Computed values

crystal & case & functional & remark & classical ΔE$_{b}$ for nonradiative electron capture at charge -1 [eV] \\
\hline
monoclinic diarsenic triselenide & Cu$_{\mathrm{As}}$, on the 4e site with 3 Se neighbours at a mean 2.43 Å & HSE06 & this method missed its lab check on levels & 0.14 \\